Br/Mo(110) at a coverage of 4.8 atoms/nm², recoil ejection of MoBr from the surface, outward-normal kick to the whole MoBr group incl. shared ligands, 10 Mo-Mo and 2 Br-Mo bonds to the surface, Mo 2.13 Å below the highest atom, 0.84 nm² cell, 0 K, single trajectory at 9.63 eV recoil by r2SCAN molecular dynamics → MoBr center-of-mass kinetic energy along the surface normal at 171.67 fs 1.05 eV, MoBr center-of-mass kinetic energy along the surface normal at 231.67 fs 0.40 eV, MoBr center-of-mass kinetic energy along the surface normal at 327.67 fs 0.16 eV
an Al vacancy near the interface of SiO2 on the polar faces of Al0.25Ga0.75N, 5.8 Å into the Al0.25Ga0.75N from interface 1, the metal face, (0001), of Al0.25Ga0.75N against SiO2, at a site bonded to 4 N by r2SCAN meta-GGA (remark: one site in one model; not converged with the cell's size; the same calculation in HSE06 missed its lab check) → thermodynamic charge-state transition energy (-1/-2) from the valence band top of Al0.25Ga0.75N 1.40 eV
a-InGaZnO (In:Ga:Zn = 3:1:2), O atom (bonded to 2 In, 1 Ga and 1 Zn; 2.51 Å from the defect) at an O vacancy holding two H (charge 0; as two H on metals; the missing O was bonded to 2 In, 1 Ga and 1 Zn; nearest metals In at 2.0 Å, In at 2.2 Å, Ga at 2.3 Å, Zn at 2.8 Å and Ga at 3.3 Å) by HSE06 on r2SCAN geometries (remark: such values missed their lab check; a learned potential made the glass; includes a lasting rearrangement of the glass) → ¹⁷O NMR quadrupolar coupling parameter C_Q -2.03 MHz
clean Co(0001), surface Co atom (bonded to 9 Co, and to O of the adsorbate; 0.1 Å above the adsorbate-free surface's top heavy atom; one of 3 alike) beside intact adsorbed CF3COOH, areal coverage of 1.19 per square nanometer by r2SCAN ΔSCF on r2SCAN+rVV10 geometries (remark: its lab check passed, but had no case like this; its calibration, in a metal, may not carry over; about the mean of a spin-split line) → Co 2p3/2 BE (vs. EF, one-point calibration to experiment) 778.27 eV
reaction MoH2Cp2* + H* → MoH2(Cp)* + CpH* on Si-terminated tetragonal MoSi2(112) precovered with 7.3 H per nm², in-plane cell area 1.65 nm² by harmonic transition-state theory on rev-vdW-DF2 (remark: this method missed its lab check on clean surfaces' barriers; the surface itself rearranges; the path may rise further; only an estimate, as no saddle converged; may be too fast, as any rise to the separated fragments isn't counted) → base-10 logarithm of the per-site forward rate constant in s⁻¹ at 200 °C and unit coverages -4.9, base-10 logarithm of the per-site forward rate constant in s⁻¹ at 300 °C and unit coverages -1.8, base-10 logarithm of the per-site forward rate constant in s⁻¹ at 400 °C and unit coverages 0.3
4H-SiC, H–O complex (H_i–O_i), spin magnetic moments of 1 and 0 μB in charge states 0 and -1, respectively, metastable in charge state 0 by HISS (remark: one charge is never the lowest (negative U); such values missed their lab check) → full width at half maximum of the emission band at 0 K for electron capture at charge 0 0.71 eV
wet-etch step in which H2SO4 in water breaks the In-P bond of the InP cluster model In(OH)2(H2O)-PH2, 3 extra explicit H2O, [preassociated etchant] = 1 M, via initial coordination of the entering group to the metal by ωB97M-V/SMD//B3LYP-D4 (remark: this method missed its lab check; includes the metal's uptake of water; the metal may hold too few waters) → electronic energy of transition state 1 (H transfer) vs. separated reactants -75.1 kJ/mol, electronic energy of the first intermediate relative to the separated reactants (with the bond whole and no new group other than water on the metal) -127.9 kJ/mol, ΔE‡_elec (separated reactants → TS2, In–O bond formation) -98.8 kJ/mol
β-Ga2O3 [C2/m], Fe–Zn complex (Fe_Ga–Zn_Ga), charge -1, spin 5/2, on the Ga site with 4 O at a mean 1.84 Å and the Ga site with 6 O at a mean 2.00 Å, about C1 symmetry, nucleus: O with 2 Ga at 1.84 to 1.94 Å and 1 Fe at 1.97 Å, 1.97 Å from the atom with the most spin by HSE06 hybrid DFT → atomic p spin population ρp (PAW sphere) 0.100 electrons
solid In2(C5H10N)2(Me)4 (C5H10N has SMILES [NH-]C1CCCC1), molecular crystal, space group P21, hypothetical packing copied from the Al analogue by rev-vdW-DF2 (remark: the real compound may be bridged, and far less volatile) → calculated density 1.708 g/cc, length of the unique-axis lattice vector 12.302 Å, wavenumber of the softest optical mode at Γ 25 1/cm
bixbyite Y2O3, Bi substituting for Y, charge state +1, total spin 1/2, Y site with CN = 6 (avg. Y–O 2.28 Å), point group ≈ S6 by DD-PBE0 on HSE06 geometries (remark: this charge is never the stable one) → N↑ − N↓ summed over all Bi atoms 0.18 electrons, N↑ − N↓ summed over all O atoms 0.80 electrons, N↑ − N↓ summed over all Y atoms 0.02 electrons
dissociation of adsorbed Si3H8 into adsorbed SiH3SiH2SiH2 and H on the Cl-covered, Si-terminated NbSi2(10-12) surface (9.1 Cl nm⁻²), in-plane cell area 1.53 nm² by harmonic transition-state theory on RPBE//rev-vdW-DF2 (remark: the surface itself rearranges; an adsorbed state may be short-lived; it may split as it lands; the layer has a lower arrangement that the search missed; the layer rearranges into a higher form than its reference, and a lower one may exist; the search may have missed a lower arrangement of the layer; may include a further rebuilding of the surface; the barrier may be far too high, as the top wasn't joined to the reactant; getting through the layer probably has a higher barrier; no saddle, as the path falls straight to the products; further bonds break past the saddle; the reactant is unbound in this method, so this means little) → log10 of the forward rate constant in s⁻¹ at 200 °C -5.9, log10 of the forward rate constant in s⁻¹ at 300 °C -3.2, log10 of the forward rate constant in s⁻¹ at 400 °C -1.3
rhombohedral LaAlO3 [R-3c], Cu substituting for Al, total spin moment of 2 μB in the 0 charge state and 1 μB in the -1 charge state by DD-r2SCAN (remark: from an extrapolated curve; such barriers missed their lab check, and real ones can be far lower) → classical thermal barrier for electron capture from the 1D configuration-coordinate model, starting charge state 0 1.43 eV
amorphous In-Zn oxide (In:Zn = 5:1), In atom (bonded to 5 O at 2.07 to 2.30 Å), defect-free, quenched sample 7 by r2SCAN meta-GGA (remark: such values missed their lab check, which had only other elements; a learned potential made the glass) → ¹¹⁵In quadrupolar coupling constant C_Q -271 MHz, asymmetry parameter η of the electric field gradient tensor 0.43
AuAl2 [Fm-3m] by r2SCAN meta-GGA (remark: not checked against measurements) → area-normalized bulk ballistic conductance G_bal/A along [110] at 300 K 0.712 ×10¹⁵ S/m²
Si–Si bond-breaking reaction between HF2⁻ and SiH2(OH)-Si(SiH3)2GeH3, a cluster model for SiGe, in water, explicit solvation by 3 further H2O, 1 mol dm⁻³ etchant, by an associative mechanism by ωB97M-V/C-PCM//B3LYP-D4 (remark: this method missed its lab check; rough, as its top isn't a saddle) → largest free energy barrier at 25 °C measured from the reactants or any preceding minimum 65.7 kJ/mol, log10 of the Eyring rate constant per bond (s⁻¹) at 25 °C and 1 M etchant 1.3
CCCHCHCC* dissociation into CHCHCC* and C2* on the Si/Ti-terminated Ti5Si3(0001) surface by harmonic transition-state theory on r2SCAN+rVV10//rev-vdW-DF2 (remark: the same calculation in rev-vdW-DF2 missed its lab check on barriers; run without spin, with rev-vdW-DF2's change with spin added; the program warned about an electronic state; an adsorbed atom has sunk below the surface) → log10 of the reverse rate constant in s⁻¹ at 300 °C, per site at unit coverages -15.7
free-standing (010) slab of polar orthorhombic (Pca21) Hf0.5Zr0.5O2 with 6 cation layers, polar axis c, Hf and Zr in alternate planes, 2×1 cell, bare, doped with 1 Si for Hf per 53 Å² cell, dopants in the outermost cation layer by r2SCAN+rVV10 (remark: not checked against measurements; the k-mesh can miss a band edge) → depth of the valence band maximum below the vacuum level of the face near the dopants 7.90 eV, energy from the valence band maximum to the vacuum level at the far face 8.07 eV, χ (dopant-side surface) 3.72 eV, electron affinity of the far surface 3.88 eV, calculated E_gap (counting any surface states) 4.19 eV
Si impurity at the coincidence interface of (111)-oriented Rh and (0001)-oriented Ti, most favourable solute site, one atom per 1.00 nm² of interface, 16:13 surface-cell matching, twisted by 13.9°, Ti lattice strained 1.6% and 1.6% by r2SCAN meta-GGA (remark: an idealized interface, with no sites tried inside the Ti; a lower structure may exist) → minimum Si-Rh distance from the solute 2.58 Å, Bader charge on the Si solute atom 0.59 e, μ_Hirshfeld(Si solute) 0.00 μB, Voronoi polyhedral volume of the Si solute atom 13.6 Å3
(101) surface of α-cristobalite SiO2 with a single-silanol density of 4.9 nm⁻², etch step (*CH2)2(*O)SiF + HF(g) + NH3(g) → (*CH2)2SiF2 + *OH + NH3(g) (HF breaking the Si-O back bond, with NH3 as the proton's relay; CH2 in place of two of the site's O neighbours), simulation cell of 1.63 nm² by rev-vdW-DF2//r2SCAN+rVV10 (remark: r2SCAN+rVV10 missed its lab check on barriers) → activation energy from the adsorbed state 1.66 eV, relative TS energy (separated reactants = 0) 0.18 eV, energy barrier for the back reaction from the adsorbed product complex 0.61 eV
loss of one H atom from adsorbed CH3CH(CH3)OH to the Ru(0001) surface, leaving CH3CH(CH3)O* and H*, at a CH3 precoverage of 5.9 per nm², in-plane cell area 1.02 nm² by harmonic transition-state theory on optB88-vdW//rev-vdW-DF2 (remark: the same calculation in rev-vdW-DF2 missed its lab check on clean surfaces' barriers; may be too fast, as any rise to the separated fragments isn't counted) → log10 of the forward rate constant in s⁻¹ at 200 °C 8.5, log10 of the forward rate constant in s⁻¹ at 300 °C 9.2, log10 of the forward rate constant in s⁻¹ at 400 °C 9.7
Sc(OH)Br2 + H2O → Sc(OH)2Br + HBr (gas-phase protonolysis) by collision-limit rate theory on ωB97M-V//ωB97X-D3(BJ) (remark: this method missed its lab check on rates; no saddle was found, and the real rate may be far lower; the pair may be trapped as a complex) → upper bound on log10(reaction probability per collision) at 100 °C (high-pressure limit) -4.7, upper bound on log10(reaction probability per collision) at 200 °C (high-pressure limit) -3.7, upper bound on log10(reaction probability per collision) at 300 °C (high-pressure limit) -3.0, upper bound on log10(reaction probability per collision) at 400 °C (high-pressure limit) -2.5
Ru diffusion along the Σ3 (112)[1-10] symmetric tilt grain boundary in fcc Cu by DFT (PBEsol) (remark: the same calculation in r2SCAN missed its lab check; may depend on the cell's width) → diffusion barrier of the Ru interstitial or interstitialcy along [1-10] 1.00 eV
polar orthorhombic (Pca21) HfO2 with La on 3.12% of the cation sites, Y on 3.12% of the cation sites and compensating vacancies on 1.56% of the O sites, stress-free, one quasi-random Hf30LaYO63 cell, uniform polarization reversal with the polar and spacer layers swapping roles by r2SCAN+rVV10 (remark: not checked against measurements) → ΔE(reversed − initial), same dopant site occupancy 19.0 meV per formula unit, Ps along c (ΔP/2) 48.3 μC/cm²
CuAl2 [I4/mcm], randomly placed W atoms on Al sites, 18% of Al sites, equivalent to 11.9 per 100 total lattice sites by LDA on PBEsol geometries (remark: a cell changed shape, which a film might not allow) → density of states at the Fermi level 0.40 states/(eV atom)